Computed values

Task: estimate the RPBE on r2SCAN geometries result for the recoil ejection of Cl from the surface of Mo(110), with half a layer of O in threefold hollows (2×1), then modified (added Cl: 7.2 per nm²) (outermost Cl atom with 3 Cl-Mo bonds to the surface, recoil along the outward surface normal, 1.12 nm² cell, 0 K) (remark: the same calculation in r2SCAN missed its lab check on differences between elements' cohesive energies).
Answer: frozen-atom removal energy (to take neutral Cl far away with every atom frozen) 2.45 eV

Task: estimate the r2SCAN result for the recoil ejection of H from the surface of aminated monoclinic HfO2(001) with 3.8 bridging NH2 and 3.8 bridging OH per nm² (topmost H, bonded to 1 surface N atom, initial velocity along the outward normal, 1.06 nm² supercell, T = 0 K) (remark: not checked against measurements).
Answer: frozen-atom removal energy (to take neutral H far away with every atom frozen) 5.09 eV

Task: estimate the HSE06 on r2SCAN geometries result for the recoil ejection of AlF from the surface of reconstructed OH-terminated amorphous Al2O3 after substitution of OH by F at an areal density of 5.4 nm⁻² (whole AlF group kicked away from the surface along its normal, ligands shared with neighbours included, 3 Al-O and 1 F-Al surface bonds, Al 2.24 Å below the topmost atom, 1.11 nm² slab cell at 0 K) (remark: not checked against measurements; a learned potential made the glass).
Answer: frozen-atom removal energy (to take neutral AlF far away with every atom frozen) 11.25 eV

Q: What does HSE06 on r2SCAN geometries give for the recoil ejection of SiF from the surface of pristine Si(100) in the p(2×2) buckled-dimer reconstruction after an uptake of 1.7 HF nm⁻² (SiF with 3 Si-Si bonds to the surface given a translational kick straight out along the normal, its Si starting 1.50 Å under the highest atom, in a 1.18 nm² cell at 0 K) (remark: the same calculation in r2SCAN missed its lab check on differences between elements' cohesive energies)?
A: The frozen-atom removal energy (to take neutral SiF far away with every atom frozen) is 6.35 eV.

Task: estimate the r2SCAN+rVV10 on r2SCAN geometries result for the recoil ejection of SiO3 from the surface of oxygen-modified β-Si3N4(10-10) (formerly bare, 2 N substituted by 3 O, 6.0 per nm²) (whole-group outward normal kick of SiO3 (shared ligands counted), surface bonds 1 Si-O + 3 O-Si, Si depth 2.42 Å below the highest atom, 1.32 nm² cell at 0 K) (remark: not checked against measurements).
Answer: frozen-atom removal energy (to take neutral SiO3 far away with every atom frozen) 21.39 eV

Q: What does r2SCAN+rVV10 on r2SCAN geometries give for the recoil ejection of Cl from the surface of initially bare TiN(100), then modified (N replaced by 3 Cl: 2.8 per nm²) (kick along the outward normal to the Cl atom, which has 3 Cl-Ti bonds to the surface and lies 1.02 Å below the highest atom, 0.71 nm² cell at 0 K) (remark: not checked against measurements)?
A: The frozen-atom removal energy (to take neutral Cl far away with every atom frozen) is 5.04 eV.